DFT results

Within SCAN+rVV10, SrVSbO6 [#2] (P-1 order with 33% unlike pairs) (remark: doubtful: it includes the strain energy of another functional's geometry) is found to have a ΔE vs. Cm order of -43.69 meV atom⁻¹. Within HSE06, CuCdGaS3 [#8] (P1 order with 57% unlike pairs) is found to have a ΔE vs. Cm order of 11.52 meV atom⁻¹. Within EAM (force field), Co2PdPtNi5 [#2] (P-1 order with 0% unlike pairs) is found to have a ΔE vs. Cm order of -3.321 meV atom⁻¹. Within LDA, Cs2CdSnTeSe3 [#4] (remark: doubtful: it includes the strain energy of another functional's geometry) is found to have a ΔE vs. Cm order of -2.728 meV atom⁻¹. Within vdW-DF-C09, Sn3Hg3Se2Te4 [C2/m] (C2/m order with 33% unlike pairs) (remark: doubtful: it includes the strain energy of another functional's geometry) is found to have a ΔE vs. Cm order of -2.607 meV atom⁻¹. Mg2Y2Rh4SnSi3 [#2] (P-1 order with 42% unlike pairs) was studied in HISS (remark: doubtful: it includes the strain energy of another functional's geometry), where its ΔE vs. Cm order equals -5.920 meV atom⁻¹. Within HSE06+D3, ordered Al0.25In0.75Se [#8] (P1 order with 0% unlike pairs) (remark: doubtful: a label or description may not fit the structure that was computed) is found to have a ΔE vs. Cm order of 4.352 meV atom⁻¹. Within PET-OMat-S (machine-learned potential), ordered Zr0.5Ti1.5B [#1] (P1 order with 41% unlike pairs) is found to have a ΔE vs. Cm order of -4.592 meV atom⁻¹. HfTaNbWSi2 [#40] was studied in HSE06 (remark: doubtful: it includes the strain energy of another functional's geometry), where its ΔE vs. Cm order equals 0.442 meV atom⁻¹. AgGaSeSO8 [C2/m] (C2/m order with 100% unlike pairs) was studied in AM05 (remark: doubtful: it includes the strain energy of another functional's geometry), where its ΔE vs. Cm order equals -2.292 meV atom⁻¹. Within TM, Bi6Se4S2Te3 [P-1] (remark: doubtful: it includes the strain energy of another functional's geometry) is found to have a ΔE vs. Cm order of 0.323 meV atom⁻¹. Within HSE06, Li2HgGeS3Se [#1] (P1 order with 50% unlike pairs) is found to have a ΔE vs. Cm order of 9.133 meV atom⁻¹.